cubic BN, Ni_B defect, neutral charge state, spin magnetic moment 3 μB / GGA-PBEsol (remark: its small supercell probably lowers the symmetry; from a small supercell, whose images affect the defect strongly) / nearest-neighbor Ni–N distance (4 N atoms) 1.78 Å / radial force constant kr between Ni and each of its 4 nearest N neighbours 19.0 eV/Å²